DFT results

Within r²SCAN with HSE06 band edges, ZrO₂ covered by crystalline Ir₃Au (remark: a learned potential made the glass; doubtful) is found to have a p-SBH of 2.824 eV.

ScAlN₂(010) [wurtzite (10-10)] on top of In₂O₃(100) was studied in r²SCAN+rVV10 with HSE06 band edges, where its band offset VBM(film) − VBM(substrate) equals 1.17 eV and its band offset CBM(film) − CBM(substrate) equals 2.78 eV.

Within r²SCAN+rVV10, AgGaS₂(101) covered by InGaAs₂(001) [zincblende (100)] is found to have an ideal work of separation of 0.78 J m-2, a minimum distance across the interface d_min of 2.54 Å and a potential step due to the interface dipole of -0.48 eV.

Within r²SCAN+rVV10, R-3c AlF3(10-14) on I-43m Li3NbO4(110) is found to have an ideal work of separation of 1.28 J m-2, a minimum distance across the interface d_min of 1.74 Å and a potential step due to the interface dipole of 3.28 eV.

a Ga(010) coating on TiSi(210) was studied in r²SCAN+rVV10, where its ideal work of separation equals 2.09 J m-2, its min(W_sep, 2γ_metal) equals 2.09 J m-2, its θ_c equals 55 degrees and its interfacial spacing d equals 1.87 Å.

GaAs(110) on top of BeTe(110) was studied in r²SCAN+rVV10 (remark: this method missed its lab check), where its band offset CBM(film) − CBM(substrate) equals -0.92 eV.

GaAsO₄(011̄2) covered by Ti₂AlN(0001) was studied in r²SCAN+rVV10, where its minimum distance across the interface d_min equals 1.97 Å.

Within r²SCAN+rVV10, Te₂O₅(001) covered by Nb₃Si(110) is found to have a minimum distance across the interface d_min of 1.88 Å and a potential step due to the interface dipole of -0.95 eV.

Within r²SCAN+rVV10, Cu₃VSe₄(100) covered by Hf₃Te₂(001) is found to have a minimum distance across the interface d_min of 2.63 Å.

Within r²SCAN+rVV10, an Au(111) coating on polar orthorhombic hafnia-type HfO₂(210) (remark: this method failed a lab check: a work of adhesion's change between two substrates) is found to have an ideal work of separation of 0.95 J m-2, a min(W_sep, 2γ_metal) of 0.95 J m-2 and a θ_c of 103 degrees.

Within r²SCAN+rVV10, Pnma ZrPtGe(001) on R3m InSe(0001) is found to have a minimum distance across the interface d_min of 2.50 Å and a potential step due to the interface dipole of 0.11 eV.

Within r2SCAN meta-GGA, HfSiO₄ covered by Ba₃Ti (remark: a learned potential made the glass; this method failed a lab check: effective work function on HfO₂) is found to have an effective metal work function of 3.579 eV.

Within r²SCAN with HSE06 band edges, Ti5Si3 on Si(111), with segregated Ba (remark: this method failed its lab check) is found to have an n-SBH of 0.13 eV and a p-SBH of 0.99 eV.

ZrO₂ covered by crystalline HfZrN₂, with 7 interfacial O atoms per nm² was studied in r²SCAN with HSE06 band edges (remark: a learned potential made the glass; doubtful), where its p-SBH equals 3.749 eV.

HfSiO₄ covered by OsRu was studied in r2SCAN meta-GGA (remark: a learned potential made the glass), where its separated-electrode WF equals 4.622 eV and its unrelaxed W_sep equals 1.156 J m-2.

Within r²SCAN with HSE06 band edges, a TaB/GaP(001) Schottky contact (remark: this method failed its lab check) is found to have an n-SBH of 1.01 eV and a p-SBH of 1.22 eV.